Computed values

SnBiSbTe4 [R3m], 2D form, 1 layer
functional: r2SCAN+rVV10
remark: doubtful
ionization energy: 5.21 eV

MgLiBi(110) surface [F-43m], 9.2 Å film
functional: PBE+D3(BJ)
remark: doubtful: the cells may differ in a second way, such as a distortion that only some of them made, so their differences needn't come from the stated change
ionization energy: 4.03 eV